First-principles data

Within DD-PBE0 on HSE06 geometries, the point defect Mo(Ga) in beta-Ga2O3 (space group C2/m) (charge +1, spin 1, on the Ga site with 6 O at a mean 2.00 Å, about C1 symmetry, nucleus: Mo with 6 O at 1.94 to 2.11 Å, part of the defect and with the most spin) (remark: not checked against measurements) is found to have a quadrupole coupling eQVzz/h of ⁹⁵Mo of 6.97 MHz.
Mo on Si's site in 3C-SiC (space group F-43m) (3C polytype, charge +1, spin 1/2, about D2d symmetry, nucleus: Mo with 4 C at 1.98 Å, part of the defect and with the most spin) was studied in DD-PBE0 on HSE06 geometries (remark: not checked against measurements), where its quadrupole coupling eQVzz/h of ⁹⁵Mo equals -5.33 MHz.
A nearest-neighbor Mo(In)–O(i) pair in c-In2O3 (charge 0, spin 1/2, on the In site with 6 O at a mean 2.19 Å, about C1 symmetry, nucleus: Mo with 7 O at 1.80 to 2.38 Å, part of the defect and with the most spin) was studied in r2SCAN on HSE06 geometries (remark: not checked against measurements), where its quadrupole coupling eQVzz/h of ⁹⁵Mo equals -8.86 MHz.